Simulation summary

With r2SCAN meta-GGA, we obtain for Y3Ni11 in No. 225 a bulk modulus of 109 GPa.